- wurtzite AlN (P63mc), Ir on Al's site, charge +1, spin 1/2, about C1 symmetry, nucleus: Al with 4 N at 1.87 to 1.88 Å, 3.25 Å from the atom with the most spin: HSE (remark: the isotropic part lacks core polarization) ²⁷Al isotropic hyperfine coupling constant 17.9 MHz, ²⁷Al dipolar hyperfine coupling b (A∥ = a_iso + 2b) 2.07 MHz